Computed values

| Formula | Space group | Case | Theory | Remark | Result |
|---|---|---|---|---|---|
| AsCa6K2 | P-3m1, #164 | - | r²SCAN+rVV10 | - | net magnetic moment 0.1 μB/atom |
| CsLiMg3(BF4)8 | P-3 | - | DFT-r2SCAN | - | net magnetic moment 0.0 μB/atom |
| L21 Fe2MnSi | - | neutral Fe vacancy (V_Fe), Fe-rich | DFT-r2SCAN | - | formation energy 0.8 eV |
| CsGe5Nb3 | P6/mmm, #191 | - | r²SCAN+rVV10 | - | formation energy -0.2 eV/atom |
| Zn2InTaO6 | R3 | - | DD-r²SCANH with spin-orbit coupling | - | calculated band gap 5.5 eV |
| HfLuN2 | I41/amd, #141 | - | DFT-r2SCAN | - | bulk modulus 237 GPa |
| B6Nb8Si3W7 | I4/mcm, #140 | - | DFT-r2SCAN | - | net magnetic moment 0.0 μB/atom |
| ScNiAs | Pnma | - | DFT-r2SCAN | another defect is cheaper | energy of the cheapest swap of two unlike atoms 3.58 eV |
| F2Ga6IO14Sb | Imm2, #44 | - | optB86b-vdW | - | net magnetic moment 0.0 μB/atom |
| Ga2HfZn | P4/mmm, #123 | - | DFT-r2SCAN | - | net magnetic moment 0.0 μB/atom |
| Al10BaNi8(001) slab | P4/mmm, #123 | no spin | DFT-r2SCAN | - | surface energy 0.6 J/m2 |
| Hf9Ta7N24 | Pm | (10-2) surface | DFT-r2SCAN | - | surface energy 1.8 J/m2 |
| MgVS2 | R-3m | - | DFT-HSE06 | - | calculated least direct gap 2.96 eV |
| OsRe3YZr | P-6m2, #187 | - | DFT-r2SCAN | - | net magnetic moment 0.0 μB/atom |
| KAcO2 | R-3m | - | DFT-r2SCAN | - | bulk modulus 62 GPa |
| GeC11F24 | P1 | - | rev-vdW-DF2 | - | density 2.19 g/cm³; energy above competing phases 433 meV/atom |
| As4Cu4S3SeSi4(20-1) slab | Cm, #8 | - | DFT-r2SCAN | may be polar | surface energy 0.7 J/m2 |
| W9C10 | P-6 | no spin | DFT-r2SCAN | - | volume 10 Å³/atom |
| Hf5Si3N | P63/mcm | (11-22) surface | DFT-r2SCAN | - | surface energy 2.0 J/m2 |
| AlAs2Cs6Li5S2Te2 | Pccm, #49 | - | r²SCAN+rVV10 | - | bulk modulus 21 GPa |
| AlGaO6Y2 | P21/c, #14 | - | DFT-r2SCAN | - | volume 11 Å³/atom |
| BNTi2(10-13) slab | P63mc, #186 | - | DFT-r2SCAN | - | surface energy 2.6 J/m2 |
| Al2BiLaO6 | Cmc21, #36 | - | DFT-r2SCAN | - | formation energy -2.9 eV/atom |
| CaCuGa6 | P4/mmm, #123 | - | r²SCAN+rVV10 | - | volume 18 Å³/atom |